Hf₃ZrO₈ in Pmm2, +1.6% biaxial strain in the (100) plane
functional: DFT-PBEsol
theoretical minimum direct band gap: 4.383 eV